Calculated properties

Formula & Case & Method & Remark & Isotropic hyperfine constant a(²⁹Si) [MHz] & ²⁹Si anisotropic hyperfine parameter b (with A∥ = a + 2b) [MHz] \\
\hline
Si-I & Nb interstitial defect, charge 0, spin 1/2, about C3v symmetry, nucleus: Si with 4 Si at 2.33 to 2.35 Å, 4.53 Å from the atom with the most spin, mean of 3 alike & HSE & sensitive to the k-mesh; the isotropic part lacks core polarization & -12.6 & -0.48 \\
4H-SiC & N interstitial defect complexed with a N interstitial defect, 4H polytype, charge +1, spin 1/2, about C1 symmetry, nucleus: Si with 2 N at 1.67 to 1.73 Å and 3 C at 1.79 to 2.24 Å, 1.67 Å from the atom with the most spin & DD-PBE0 on HSE06 geometries & this charge is never the stable one; the isotropic part lacks core polarization & 20.2 & -0.88 \\